Computed values

According to PBEsol, the RhAl(110)/O-terminated α-quartz SiO$_{2}$(0001) coincidence interface with Ti substituted on Al sites (1.25 nm² of interface per solute atom, surface cell ratio 10:6, relative rotation 0°, residual SiO$_{2}$ strain 0.9% / -1.1%) (remark: not checked against measurements; an idealized interface, with no sites tried inside the SiO2; the partner has distorted) has a lowest segregation energy, referenced to a substitutional site in bulk RhAl (negative values favour segregation) of -0.79 eV.
According to RPBE, Sn substituting for Rh at the Σ3 (112)[1-10] symmetric tilt grain boundary in CsCl-type RhAl (one solute atom per 0.87 nm²) (remark: not checked against measurements) has a lowest segregation energy, referenced to a substitutional site in bulk RhAl (negative values favour segregation) of -1.59 eV.